Computed values

- GdGaO3 (C2/m): SevenNet-0 (machine-learned potential) (remark: doubtful: the cell and its end members may not have kept one structure) ΔH_mix relative to Ga2O3 (C2/m) and Gd2O3 (C2/m) 110.8 meV per atom